| compound | space group | system | functional | remark | maximum zone-center phonon frequency (no LO-TO splitting) [cm^-1] |
|---|---|---|---|---|---|
| tetragonal NiAu | #129 | at 4 GPa | EAM (force field) | without LO-TO splitting | 233 |
| tetragonal AgScGeO4 | #82 | - | DFT (r2SCAN) | without LO-TO splitting | 823 |
| cubic Ba2TlTaO6 | #225 | under uniaxial strain of +1.6% in the [001] direction | DFT (r2SCAN) | without LO-TO splitting | 801 |
| HfSn2S5Se | Cm | -4.5% uniaxial strain along [001] | r2SCAN+D3(BJ) | without LO-TO splitting | 335 |